crystal  symmetry  theory  remark  formation energy [eV/atom]
ZrAuGa2  No. 123  TM  -  -0.59
Ba5CaSr3Mg3  Cmm2  PBEsol  -  -0.03
MgPd5Te  No. 123  PBEsol  -  -0.46
Ruddlesden–Popper NaLaTiO4  -  MACE-MPA-0 (machine-learned potential)  -  -3.14
MgHg2TeSSe  No. 4  PET-MAD-S 1.6 (machine-learned potential)  -  -0.61
Zr4Rh4As3P  P-43m  LDA  -  -1.07
NbRuSi  No. 187  RPA@r2SCAN  -  -0.52
BaRh2AsP  I4mm  r²SCAN  -  -1.03
PtZn3  No. 25  HSE06  -  -0.41
Y2NiZn  No. 38  MS-B86bl  -  -0.36
MoSnSSe3  No. 156  r2SCAN-L  doubtful: it includes the strain energy of another functional's geometry  -0.33
Zn2CdSe2Te  Cmc21  optB86b-vdW  -  -0.54